crystal  symmetry  case  theory  remark  relative decrease in lattice thermal conductivity κL at 300 K [%]  defect-induced thermal resistivity at 300 K [m K/kW]
IGZO  R3m  Ag-on-Zn substitution, ordered host, defect charge +1, defect density 1E20/cm³, carrier scattering of phonons omitted, direction-averaged  HSE06 (partly with r²SCAN force constants) + T-matrix and Boltzmann transport  the same calculation in r2SCAN missed its lab check on dopants that give free carriers; the defect's scattering is probably a little low; the real, disordered material conducts heat much less well; probably a little high, from the phonon mesh  26  14
4H-SiC  P63mc  Pd on Si's site, 4H polytype, hexagonal (h) Si site, charge +2, no free-carrier scattering, 1e20 defects/cm³, averaged over directions  HSE06 (partly with r²SCAN force constants) + T-matrix and Boltzmann transport  the same calculation in r2SCAN missed its lab check on dopants that give free carriers; the defect's scattering is probably a little low; from a small supercell, whose images affect the defect strongly  64  3.8